Simulation summary

Formula; Case; Theory; Remark; Isotropic hyperfine coupling to arsenic-75 [MHz]; Axial hyperfine interaction parameter b for ⁷⁵As (where A∥ = a + 2b) [MHz]
gallium arsenide; missing Ga atom, charge 0, spin 3/2, about C3v symmetry, nucleus: As with 4 Ga at 2.45 to 2.47 Å, 6.9 Å from the atom with the most spin, mean of 6 alike; PBEsol on HSE06 geometries; "not a gapped ground state in this method; the isotropic part lacks core polarization; in a test radical the isotropic part was over 25% off the all-electron value"; 4.54; 5.39